First-principles data

crystal & symmetry & system & functional & remark & E$_{f}$ [eV atom⁻¹] & lab value \\
\hline
monoclinic NbMo$_{2}$Pt$_{2}$Si$_{6}$ & Cm & - & PET-OMAD-S (machine-learned potential) & - & -0.46 & - \\
Zr3TiCo4Ge4 & Pm & - & r2SCAN & - & -0.65 & - \\
rhombohedral Ti$_{2}$W$_{3}$ & R$\bar{3}$m & - & MACE-MPA-0 (machine-learned potential) & - & -0.06 & - \\
cubic Fe$_{7}$InCN & F$\bar{4}$3m & - & r2SCAN & - & 0.07 & - \\
tetragonal Ba$_{3}$MgAg$_{2}$ & P4/mmm & - & HSE06 & doubtful: it includes the strain energy of another functional's geometry & -0.15 & - \\
hexagonal Nb$_{6}$CuP$_{2}$ & P$\bar{6}$2m & - & HSE06 & - & -0.51 & - \\
tetragonal Ti$_{3}$TaIn$_{2}$ & P4/mmm & - & PET-OMat-S (machine-learned potential) & - & -0.13 & - \\
TaMo4Se10 & P1 & sheet, 1 layer & r²SCAN+D3(BJ) & - & -0.68 & - \\
hexagonal KLiS & P6$_{3}$/mmc & - & r2SCAN & - & -1.39 & - \\
trigonal IrLi$_{2}$I$_{6}$ & P$\bar{3}$1m, no. 162 & - & PBEsol & doubtful: it includes the strain energy of another functional's geometry & -0.77 & - \\
trigonal YHf$_{2}$N$_{3}$ & P$\bar{3}$m1 & - & PBEsol & - & -1.91 & - \\
monoclinic YSeO$_{3}$F & P2$_{1}$/c & - & LDA & doubtful: it includes the strain energy of another functional's geometry & -2.73 & - \\
SnGe4Si & Cm & - & r²SCAN+rVV10 & doubtful: it includes the strain energy of another functional's geometry & 0.05 & - \\
monoclinic Ba$_{2}$InPbP & P2$_{1}$/m & - & r2SCAN & - & -0.90 & - \\
orthorhombic Cu$_{2}$O & Cmcm & - & PBEsol & - & -0.29 & Cu2O (Pn-3m): formation enthalpy = -169 kJ/mol (298 K) \\
Co2AuAgSn4 & C2/m & - & HSE06 & - & 0.11 & - \\
hexagonal Mg$_{3}$La$_{3}$Ir$_{2}$Au & P$\bar{6}$2m & - & vdW-DF-cx & doubtful: it includes the strain energy of another functional's geometry & -0.60 & - \\
monoclinic CoS$_{2}$Cl$_{2}$ & C2/m & - & LDA & doubtful: it includes the strain energy of another functional's geometry & -0.70 & - \\
HgZn2S3 & P21 & - & r²SCAN+D3(BJ) & - & -0.75 & - \\
monoclinic ordered Sn$_{0.5}$Ge$_{0.5}$TaO$_{3}$ & C2 & - & LAK & doubtful: it includes the strain energy of another functional's geometry & -2.37 & - \\
orthorhombic LiGdO$_{2}$ & Pnma & - & PBEsol & - & -2.96 & - \\
monoclinic Hf$_{2}$ZrV$_{2}$Se$_{10}$ & C2/m & ultrathin sheet, 1-layer-thick film & SevenNet-0 (machine-learned potential) & doubtful: it includes the strain energy of another functional's geometry & -1.04 & - \\
orthorhombic MgY$_{3}$Ir$_{3}$Zn$_{2}$ & Amm2 & - & r2SCAN & - & -0.73 & - \\
tetragonal ordered Hf$_{0.5}$Ti$_{1.5}$CrIr & I4mm & - & optPBE-vdW & - & -0.52 & - \\